At the HSE06 level, a (100) film of WRh2Cu (about 8 Å thick ({110} on the underlying tetragonal axes), with Co for the outermost Cu) (remark: doubtful) shows a work function of 4.84 eV.
At the HISS level, a (1 0 0)-oriented TaAu5 surface (C2/m) (11.9 Å film) shows a work function of 4.44 eV.
At the PBEsol level, a (1 0 1)-oriented Ru4CuAl5 surface (P4/mmm) (11.8 Å film) shows a work function of 3.99 eV.
According to N12, a (1 1 0)-oriented ScCoCuIn surface (F-43m) (6.6 Å film) has a work function of 3.71 eV.
According to TASK, the (100) surface of AlB2As3 (I-4m2) (7.1 Å film) has a work function of 4.50 eV.
At the r²SCAN+SOC level, a (11-20)-oriented InGaAs2 surface (R-3m) (7.7 Å film) shows a work function of 4.84 eV.
According to HSE06, a (0 1 0)-oriented PtAg3 surface (C2/m) (8.5 Å film) has a work function of 4.41 eV.
According to r2SCAN, a (0 1 0)-oriented MnFeGe surface (Pmmn) (9.4 Å film) has a work function of 4.49 eV.
At the HSE12 level, the (100) surface of MgPt5Al2 (I4/mmm) (10.0 Å film) shows a work function of 4.73 eV.
At the HSE06+D3(BJ) level, a sheet of Mo2SeTe3 (Pm) (1 layer) (remark: doubtful) shows a work function of 4.49 eV.
According to LDA+SOC, a (1 1 0)-oriented ZrAu surface (P4/mmm) (10.7 Å film) has a work function of 4.10 eV.
According to HSE06, the (11-20) surface of ZrTiAs2 (P-3m1) (9.2 Å film) has a work function of 4.02 eV.
At the PBEsol level, a (0 1 0)-oriented La6SbTe3S2 surface (C2/m) (13.0 Å film) shows a work function of 2.51 eV.
According to r2SCAN, a (1 1 0)-oriented K2Pd3Se4 surface (Fmmm) (10.9 Å film) has a work function of 4.38 eV.
At the rVV10 level, a two-dimensional crystal of VMn3Te8 (R-3m) (2 layers) shows a work function of 4.90 eV.
At the LDA level, the (100) surface of Ti5Si (Cmmm) (9.8 Å film) shows a work function of 4.10 eV.
At the PBEsol level, a (0 0 1)-oriented CaGaAl2 surface (Pnma) (11.3 Å film) shows a work function of 3.82 eV.
According to r²SCAN+D3(BJ), a (1 1 0)-oriented Ti4AgAl5 surface (P4/mmm) (8.0 Å film) has a work function of 4.23 eV.
At the r2SCAN level, a (1 0 1)-oriented WRh surface (P4/mmm) (4.5 Å film) shows a work function of 4.85 eV.
At the LDA level, a (101)-oriented film of ScAgAs2 (about 11 Å thick (on the ordered crystal's own axes)) shows a work function of 3.77 eV.
At the PBEsol level, the (11-20) surface of Mo2CoNi2Si4 (P-3m1) (5.6 Å film) shows a work function of 4.44 eV.
According to WC, a (1 0 0)-oriented LaSc2Rh9 surface (C2/m) (4.2 Å film) has a work function of 4.21 eV.
At the PBEsol level, the (10-10) surface of Cs2BiF6 (P-3m1) (5.6 Å film) shows a work function of 5.00 eV.
At the PBEsol level, the (100) surface of TaVGe (P4/nmm) (7.1 Å film) shows a work function of 4.39 eV.